{"compound": "α-cristobalite SiO2(101) with 4.9 single silanols per nm²", "system": "reaction O-H* + BCl3 + pyridine → O-BCl2* + pyridine·HCl (first ligand exchange), 1.63 nm² cell", "method": "r2SCAN+rVV10", "final length of the B-O bond formed in the reaction [Å]": 1.33}